First-principles data

formula, system, method, remark, net Pt GPC at 200 °C [atoms/nm²], net Si GPC at 200 °C [atoms/nm²], net Pt GPC at 300 °C [atoms/nm²], net Si GPC at 300 °C [atoms/nm²], net Pt GPC at 400 °C [atoms/nm²], net Si GPC at 400 °C [atoms/nm²]
"thermal ALD of PtSi on Si-terminated PtSi(011) (axes b < a < c) from Pt(CH3)2(cod), then Si3H8", "doses: 10 Pa for 2 s then 100 Pa for 10 s, with 5 s purges, cod: 1,5-cyclooctadiene", a mean-field microkinetic model on optB88-vdW//rev-vdW-DF2 (worse than guessing on published processes), "this model missed its lab check; growth from the precursor alone may be false; the model has no sink for the precursor's carbon, so any that stays limits growth; saturation is unsure, as dense layers rebuild the surface; no growth of PtSi, with solid C favoured; that may be false, as this functional puts deposition too far uphill", 0.00, 0.00, 0.00, 0.00, 0.00, 0.00